DFT results

At the r2SCAN level, a (001)-oriented RhTi2 surface (I4/mmm) (9.7 Å thin film) shows a work function of 4.19 eV.
According to r2SCAN, a (11-20)-oriented Al3Cu2Rh surface (P-3m1) (6.3 Å thin film) has a work function of 4.80 eV.
According to PBEsol, a (10-11)-oriented In4CuPd2 surface (R-3m) (10.9 Å thin film) has a work function of 4.02 eV.
At the r2SCAN level, a (11-20)-oriented Hf4C2SiGe surface (P-6m2) (4.9 Å thin film) shows a work function of 3.31 eV.
At the optB88-vdW level, a (100) film of HfPt2Cu (about 8 Å thick ({110} on the underlying tetragonal axes), with Zn for the outermost Cu) shows a work function of 4.87 eV.
At the HSEsol+SOC level, a (10-10)-oriented Sc2YS3 surface (P-3m1) (9.6 Å thin film) shows a work function of 3.70 eV.
According to r²SCAN+SOC, a nanosheet of Fe2Te (P-3m1) (1-layer-thick film) (remark: doubtful) has a work function of 3.99 eV.
According to LDA, the (10-10) surface of Ti3Al (P63/mmc) (19.7 Å film) has a work function of 3.41 eV.